DFT results

When the (110) surface plane of Pt2ScY [Fm-3m, cubic] (thickness t = 9.5 Å) is calculated with optB88-vdW (remark: doubtful: it includes the strain energy of another functional's geometry), the surface energy per unit area is 1.22 J/m2.
When an Al atom occupying a Ge lattice site (Al_Ge) in AuBaGe [P2_13, cubic] (1/8 substitution) is calculated with PBEsol, the N(E) within ~0.4 eV of EF is 0.483 states/eV per atom.
We ran PBEsol on the (010) surface plane of Cs2Se [Fdd2, orthorhombic] (thickness t = 9.6 Å) and found that its surface energy per unit area is 0.07 J/m2.
When the (111) surface plane of Rh6Ca2B [Fm-3m, cubic] (thickness t = 4.7 Å) is calculated with HSE06 (remark: doubtful: it includes the strain energy of another functional's geometry), the surface energy per unit area is 1.53 J/m2.